First-principles data

compound & symmetry & case & method & O adsorption energy (RPBE) [eV] & E$_{ads}$ of CO (RPBE) [eV] & O adsorption energy minus CO adsorption energy (RPBE) [eV] \\
\hline
PrIn2Sn & P4/mmm & (111) surface & RPBE & -0.24 & -0.55 & 0.30 \\